Compound & Symmetry & Theory & Rigidity modulus [GPa] & Young's modulus [GPa] & Poisson's ratio ν & ρ$_{calc}$ [g/cc] & Bulk modulus B [GPa] & A$_{U}$ \\
\hline
TaNbInC & P$\bar{3}$m1 & r2SCAN & 107 & 268 & 0.25 & 10.6 & 178 & 0.11 \\
Ca$_{2}$Ag$_{3}$Ga & Cm & r2SCAN & 18.2 & 49.3 & 0.35 & 5.83 & 54.8 & 0.34 \\
BaCuV$_{2}$O$_{7}$ & Pnma & r2SCAN & 35.1 & 92.4 & 0.31 & 4.45 & 80.7 & 1.8 \\
Y$_{12}$SnSi$_{4}$S$_{28}$ & P1 & r2SCAN & 33.3 & 85.9 & 0.29 & 3.79 & 68.4 & 0.49 \\